Calculated properties

Ti replacing Si neighboring B replacing Si (TiSi–BSi) in β-silicon nitride [#176] (charge -1, Cs symmetry) was studied in RPBE at r2SCAN's lattice, where its mean distance from B to 3 N neighbours (for the defect's B) equals 1.586 Å.